Calculated properties

Ba2Sr2S3O in I4/mmm
functional: PBEsol
VRH shear modulus G: 30.21 GPa
VRH Young's modulus: 76.10 GPa
highest zone-center phonon frequency of the computed cell: 318.3 cm-1
Poisson's ratio νH in the Hill approximation: 0.260
speed of sound (longitudinal, polycrystalline): 4.644 km s⁻¹
isotropic aggregate VS: 2.646 km s⁻¹

AgCu5O2 in Cm, monoclinic
functional: PBEsol
VRH shear modulus G: 24.79 GPa
VRH Young's modulus: 69.73 GPa
highest zone-center phonon frequency of the computed cell: 561.5 cm-1
Poisson's ratio νH in the Hill approximation: 0.407
speed of sound (longitudinal, polycrystalline): 4.390 km s⁻¹
isotropic aggregate VS: 1.741 km s⁻¹